C diffusion along the Σ5 (001) twist grain boundary in fcc Cu; RPBE (remark: the same calculation in r2SCAN missed its lab check); Em of interstitial C along [310]: 0.60 eV